First-principles data

amorphous InZnO_x (In/Zn = 1/5), Zn atom (bonded to 4 O at 1.94 to 2.04 Å), non-defective cell, melt-quench realization 4 by LAK on r2SCAN geometries (remark: such values missed their lab check; a learned potential made the glass) → ⁶⁷Zn quadrupole coupling constant (C_Q) -8.7 MHz
amorphous In-Ga-Zn oxide (In:Ga:Zn = 5:1:6), Zn atom (bonded to 5 O at 2.00 to 2.17 Å), defect-free, quenched sample 5 by r2SCAN with semicore states (remark: such values missed their lab check; a learned potential made the glass; the sign means little, as η is near 1) → ⁶⁷Zn quadrupole coupling constant (C_Q) 22.0 MHz